DFT results

We ran DFT (PBEsol) on monoclinic ordered InSe$_{0.5}$S$_{0.5}$ (P2/m, No. 10) and found that its bulk modulus is 33 GPa.

When a (110) film of MnCo2Al (about 10 Å thick) is calculated with r2SCAN meta-GGA, the density of states within about 0.2 eV of the Fermi level is 0.531 states/eV per atom, the spin polarisation near the Fermi level is -4.87 % and the largest spin moment on one atom is 3.477 μB.

We ran SevenNet-0 (machine-learned potential) on tetragonal MnPd$_{4}$Al$_{5}$ (P4/mmm, No. 123) and found that its volume is 14 Å³ per atom.

We ran r2SCAN meta-GGA on Cl substituting for Se in CaLa2Se4 (I-42d) (1 in 16) and found that its lattice constant a is 9.013 Å, its lattice constant c is 9.155 Å, its mean distance from the doped site to its 9 nearest neighbours is 3.348 Å and its change in volume per atom is -0.024 %.

When the monoclinic AlVO$_{4}$(001) surface (C2/m, No. 12) (12.1-Å-thick slab) is calculated with BEEF-vdW, the electron affinity is 5.2 eV.

When monoclinic Ba$_{6}$IrO$_{2}$ (C2/m, No. 12) is calculated with DFT (PBEsol), the bulk modulus is 12 GPa.

We ran WC on orthorhombic Hg$_{3}$SSe$_{2}$ (Cmc2$_{1}$, No. 36) and found that its calculated band gap is 0.0 eV.

When the orthorhombic Pd$_{4}$Ni$_{2}$Ge$_{2}$Si(010) surface (Amm2, No. 38) (5.4-Å-thick slab) is calculated with DFT (PBEsol), the work function is 4.7 eV.

We ran PBEsol+SOC on tetragonal PrFeSi (P4/nmm, No. 129) and found that its density of states within about 0.2 eV of the Fermi level is 2.357 states/eV per atom, its largest spin moment on one atom is 1.818 μB and its largest orbital moment on one atom, in size is 1.194 μB.

We ran r2SCAN+rVV10 on the neutral point defect Va$_{Ge}$ in tetragonal La$_{2}$GeMoO$_{8}$ (I$\bar{4}$, No. 82) (supercell size: 48 atoms, reference: pure elements) and found that its formation energy is 11.7 eV.

We ran OFR2 on the point defect Ga$_{Sb}$ in hexagonal ordered HfSb$_{0.25}$As$_{0.5}$P$_{0.25}$ (P$\bar{6}$m2, No. 187) (1 out of 4) (remark: doubtful: it includes the strain energy of another functional's geometry) and found that its substitution energy is 0.8 eV.

We ran DFT-LDA on the neutral point defect Va$_{Na}$ (site 1 of 2) in monoclinic Na$_{2}$ZnO$_{2}$ (P2$_{1}$/c, No. 14) (40 atoms per supercell) (remark: doubtful: the moment doesn't fit the electron count, so bands are partly filled on this k-mesh) and found that its net spin moment of the cell is 0.759 μB and its largest spin moment on one atom is 0.152 μB.